Computed values

When C10H6Cl3NO2S in P-1 is calculated with r2SCAN+rVV10, the computed band gap is 1.51 eV.
When ordered Hg0.5Zn0.5S in Pnma is calculated with r2SCAN+rVV10, the average Bader charge of Hg is 0.60 e, the average Bader charge of Zn is 0.95 e and the average Bader charge of S is -0.77 e.
We ran r²SCAN on Rh1 Si1 Zr2 in Amm2 and found that its V_zz at the Rh nucleus is 9.99 ×10²¹ V/m², its (V_xx − V_yy)/V_zz at the Rh site is 0.27, its V_zz at the Si nucleus is 0.62 ×10²¹ V/m² and its (V_xx − V_yy)/V_zz at the Si site is 0.45.
We ran r²SCAN on F6 K3 Rb2 Tl1 in C2/m and found that its volume is 20.4 Å³/atom.
When Ag1 Au4 Cu5 in P4/mmm is calculated with r²SCAN, the interband ε_2 at 3 eV is 6.5 and the interband ε_2 at 5 eV is 4.7.
We ran r²SCAN on B1 Pd6 Sn1 Sr2 in R-3m and found that its shear modulus μ is 34.5 GPa, its elastic modulus is 92.5 GPa, its negative ratio of transverse to axial strain is 0.34, its ρ is 8.01 g/cm3, its inverse volume compressibility is 96.6 GPa and its universal elastic anisotropy (A_U) is 0.31.
When Hf2 Ti1 Zn3 in P4/mmm is calculated with r²SCAN, the Drude plasma energy ħΩ_p is 2.18 eV, the Fermi velocity v_F (rms) is 3.54 ×10⁵ m/s, the interconnect figure of merit ρλ is 38.5 ×10⁻¹⁶ Ω m², the smallest intraband plasma frequency is 2.04 eV, the maximum plasma energy ħω_p is 2.25 eV and the ρ × λ (best axis) is 37.0 ×10⁻¹⁶ Ω m².
We ran r2SCAN+rVV10 on Cs1 Cu2 Sc3 Te6 in C2/m and found that its bandgap pressure coefficient α_P is -96.5 meV/GPa, its computed band gap volume deformation potential is 3.72 eV, its computed logarithmic volume derivative of the minimum direct bandgap is 2.45 eV and its inverse volume compressibility is 38.6 GPa.
We ran r2SCAN+rVV10 on C20H18N2O8 in P-1 and found that its average volume of carbon atoms by Bader partitioning is 9.4 Å^3, its average volume of hydrogen atoms by Bader partitioning is 4.9 Å^3, its average volume of oxygen atoms by Bader partitioning is 16.7 Å^3 and its average volume of nitrogen atoms by Bader partitioning is 12.7 Å^3.
When Bi3MnSe6 in R3 is calculated with r2SCAN+rVV10, the elastic constant C11 is 70.9 GPa, the elastic constant C12 is 51.9 GPa, the elastic constant C13 is 44.0 GPa, the elastic constant C33 is 66.8 GPa, the elastic constant C44 is 13.4 GPa and the elastic constant C14 is 1.6 GPa.
When Sc6Zn5Ge in Cmmm is calculated with r²SCAN, the formation energy per atom is -0.48 eV atom⁻¹.
We ran r2SCAN+U+rVV10 on Fr2 I6 Mn1 in Fm-3m and found that its density of states at the Fermi level is 0.56 per eV per atom.
We ran r²SCAN on LaPt4Ga in Cmmm and found that its elastic constant C11 is 240 GPa, its elastic constant C12 is 121 GPa, its elastic constant C13 is 135 GPa, its elastic constant C22 is 252 GPa, its elastic constant C23 is 128 GPa and its elastic constant C33 is 306 GPa.
We ran r²SCAN on Bi1 Cd2 F8 Na1 in I4/mmm and found that its number of 6s electrons per bismuth atom in filled states is 1.9, its barycentre of the filled part of the Bi 6s band referenced to the valence band edge E_v is -6.99 eV, its number of 6p electrons per bismuth atom in filled states is 0.9, its barycentre of the filled part of the Bi 6p band referenced to the valence band edge E_v is -3.74 eV, its number of 4d electrons per cadmium atom in filled states is 10 and its barycentre of the filled part of the Cd 4d band referenced to the valence band edge E_v is -5.60 eV.
When LiNbO3-type zinc metatitanate is calculated with r²SCAN, the ab-plane hole mass is 2.4 mₑ and the m*_h,∥c is 4.3 mₑ.
When La1 Rb3 Te6 U2 in C2/m is calculated with r2SCAN+rVV10 shifted to the HSE06 gap, the refractive index n (λ → ∞) is 2.51, the high-frequency dielectric constant is 6.31, the optical constant n at 589 nm is 2.40, the long-wavelength refractive-index anisotropy is 0.354, the birefringence at 589 nm is 0.158 and the direct absorption edge (α = 1 μm⁻¹) is 1.44 eV.